- Cu3Sn (#194), biaxially strained by -2% in the (0001) plane: DFT-LDA a 5.323 angstrom, c 4.271 angstrom, density ρ 9.803 g/cc, nearest-neighbor distance averaged over all atoms 2.553 angstrom, shortest center-to-vertex distance in the Cu coordination polyhedron 2.516 angstrom, d_max from Cu to its first coordination shell 2.807 angstrom; vs observed: unstrained Cu3Sn (phase not stated): density 8.9 g/cm³ (298 K)
- MgTiSe3 (#8): r2SCAN meta-GGA density ρ 4.459 g/cc, nearest-neighbor distance averaged over all atoms 2.519 angstrom, a 19.58 angstrom, unit-cell parameter b 3.703 angstrom, c 6.358 angstrom, conventional unit-cell parameter β 92.49 deg
- ScInAl2O6 (#146), biaxially strained by -3% in the (0001) plane: DFT-LDA theoretical direct band gap 3.787 eV
- In2AlAs2Sb (#44): PET-OMat-S (machine-learned potential) incompressibility 48 GPa
- WAs2 (#139): PBE+D3(BJ) lowest zone-center optical phonon frequency (negative if imaginary) 143.2 cm⁻¹
- NaGe2N3 (#36), ε_[010] = -0.75%, uniaxial: GGA-PBE theoretical direct band gap 2.474 eV
- In2BAlN4 (#82), biaxially strained by -2% in the (001) plane: PET-MAD-S 1.6 (machine-learned potential) elastic strain energy 7.317 meV per atom, mean in-plane stress (negative in compression) -5.419 GPa
- ordered Rb0.5K0.5Cl (#123), ε_[100] = +1%, uniaxial: GGA-PBE cell volume per atom 35.3 Å³ per atom
- InI, 2D slab: WC harmonic mean of the directional hole effective masses 0.282 m0
- TiNbCuAl5 (#123), biaxially strained by +1% in the (001) plane: r2SCAN meta-GGA cell volume per atom 15.7 Å³ per atom
- Hf3NbO8 (#65): GGA-PBEsol cell volume per atom 10.4 Å³ per atom
- CaCu5-type LaNi5 (#191): WC density of electronic states g(E) within roughly 0.2 eV on either side of the Fermi level 1.058 states/eV per atom, spin polarization ratio near the Fermi energy -18.20 %, maximum local spin moment 0.283 μB
- Li2TaNbO6 (R-3), +2.4% biaxial strain in the (0001) plane: GLLB-SC theoretical direct band gap 5.279 eV
- CuGa2SiN4 (#187), (0001) in-plane biaxial strain of +2.25%, no out-of-plane cell relaxation: GGA-PBEsol density of electronic states g(E) within roughly 0.2 eV on either side of the Fermi level 0.193 states/eV per atom, elastic strain energy 17.47 meV per atom, mean in-plane stress (negative in compression) 11.55 GPa
- Bi2InGaO6 (#187), cell parameters taken from Lu2InGaO6: HSE06@PBE theoretical energy gap 2.16 eV
- Rb2PtS2 (Immm), -3% biaxial strain in the (001) plane: HSE06@PBE theoretical energy gap 2.34 eV